Computed values

Cu(111) with adsorbed CO2 was studied in r²SCAN+rVV10//rev-vdW-DF2 (remark: the same calculation in rev-vdW-DF2 missed its lab check on binding energies), where its Gibbs free energy change on adsorption (harmonic) at 200 °C and 10 Pa equals 0.73 eV, its Gibbs free energy change on adsorption (harmonic) at 300 °C and 10 Pa equals 0.92 eV and its Gibbs free energy change on adsorption (harmonic) at 400 °C and 10 Pa equals 1.10 eV.
molecularly adsorbed cyclohexa-1,3-diene on molybdenum (111) (chd: 1,3-cyclohexadiene) was studied in r²SCAN+rVV10//rev-vdW-DF2 (remark: the same calculation in rev-vdW-DF2 missed its lab check on binding energies), where its Gibbs free energy change on adsorption (harmonic) at 200 °C and 10 Pa equals -1.52 eV, its Gibbs free energy change on adsorption (harmonic) at 300 °C and 10 Pa equals -1.24 eV and its Gibbs free energy change on adsorption (harmonic) at 400 °C and 10 Pa equals -0.96 eV.
Hdmap adsorbed on Ni/Si-terminated NiSi(111) (Hdmap: 1-dimethylamino-2-propanol) was studied in rev-vdW-DF2 (remark: this method missed its lab check on binding energies), where its Gibbs free energy change on adsorption (harmonic) at 200 °C and 10 Pa equals 0.10 eV, its Gibbs free energy change on adsorption (harmonic) at 300 °C and 10 Pa equals 0.38 eV and its Gibbs free energy change on adsorption (harmonic) at 400 °C and 10 Pa equals 0.66 eV.
Within optB88-vdW//rev-vdW-DF2, SiCl3I adsorbed on Si-terminated C54-TiSi2(111) (remark: the same calculation in rev-vdW-DF2 missed its lab check on binding energies) is found to have a Gibbs free energy change on adsorption (harmonic) at 200 °C and 10 Pa of 0.70 eV, a Gibbs free energy change on adsorption (harmonic) at 300 °C and 10 Pa of 0.96 eV and a Gibbs free energy change on adsorption (harmonic) at 400 °C and 10 Pa of 1.21 eV.
AlI on Al/Sc-terminated Al3Sc(111) was studied in RPBE//rev-vdW-DF2 (remark: the same calculation in rev-vdW-DF2 missed its lab check on binding energies), where its Gibbs free energy change on adsorption (harmonic) at 200 °C and 10 Pa equals -0.63 eV, its Gibbs free energy change on adsorption (harmonic) at 300 °C and 10 Pa equals -0.38 eV and its Gibbs free energy change on adsorption (harmonic) at 400 °C and 10 Pa equals -0.14 eV.
the Si(CH3)3(OC(CH3)(CHC(CH3)(O))) adsorbate on the (0001) surface of ruthenium was studied in optB88-vdW//rev-vdW-DF2 (remark: the same calculation in rev-vdW-DF2 missed its lab check on binding energies), where its Gibbs free energy change on adsorption (harmonic) at 200 °C and 10 Pa equals -0.95 eV, its Gibbs free energy change on adsorption (harmonic) at 300 °C and 10 Pa equals -0.61 eV and its Gibbs free energy change on adsorption (harmonic) at 400 °C and 10 Pa equals -0.27 eV.
Within rev-vdW-DF2, BH2Cl adsorbed on Ni(111) (remark: this method missed its lab check on binding energies) is found to have a Gibbs free energy change on adsorption (harmonic) at 200 °C and 10 Pa of -0.65 eV, a Gibbs free energy change on adsorption (harmonic) at 300 °C and 10 Pa of -0.39 eV and a Gibbs free energy change on adsorption (harmonic) at 400 °C and 10 Pa of -0.13 eV.
Within rev-vdW-DF2, the Al(acac)(CH3)2 adsorbate on the (211) facet of rhodium (acac: acetylacetonate) (remark: this method missed its lab check on binding energies; some starts fell apart, so it may be short-lived) is found to have a Gibbs free energy change on adsorption (harmonic) at 200 °C and 10 Pa of -0.79 eV, a Gibbs free energy change on adsorption (harmonic) at 300 °C and 10 Pa of -0.48 eV and a Gibbs free energy change on adsorption (harmonic) at 400 °C and 10 Pa of -0.18 eV.
CH3CHNCH3 on Al/Ir-terminated IrAl(110) was studied in r²SCAN+rVV10//rev-vdW-DF2 (remark: the same calculation in rev-vdW-DF2 missed its lab check on binding energies), where its Gibbs free energy change on adsorption (harmonic) at 200 °C and 10 Pa equals -0.22 eV, its Gibbs free energy change on adsorption (harmonic) at 300 °C and 10 Pa equals 0.08 eV and its Gibbs free energy change on adsorption (harmonic) at 400 °C and 10 Pa equals 0.37 eV.
Within optB88-vdW//rev-vdW-DF2, SiCl3N(CH3)2 on Ni-terminated δ-Ni2Si(100), axes b < a < c (remark: the same calculation in rev-vdW-DF2 missed its lab check on binding energies) is found to have a Gibbs free energy change on adsorption (harmonic) at 200 °C and 10 Pa of -0.02 eV, a Gibbs free energy change on adsorption (harmonic) at 300 °C and 10 Pa of 0.28 eV and a Gibbs free energy change on adsorption (harmonic) at 400 °C and 10 Pa of 0.57 eV.
Within rev-vdW-DF2, HiPr-amd adsorbed on Co(0001) (HiPr-amd: N,N'-diisopropylacetamidine) (remark: this method missed its lab check on binding energies) is found to have a Gibbs free energy change on adsorption (harmonic) at 200 °C and 10 Pa of 0.11 eV, a Gibbs free energy change on adsorption (harmonic) at 300 °C and 10 Pa of 0.44 eV and a Gibbs free energy change on adsorption (harmonic) at 400 °C and 10 Pa of 0.78 eV.
Within rev-vdW-DF2, CH2F2 adsorbed on Ir(211) (remark: this method missed its lab check on binding energies) is found to have a Gibbs free energy change on adsorption (harmonic) at 200 °C and 10 Pa of 0.79 eV, a Gibbs free energy change on adsorption (harmonic) at 300 °C and 10 Pa of 1.00 eV and a Gibbs free energy change on adsorption (harmonic) at 400 °C and 10 Pa of 1.20 eV.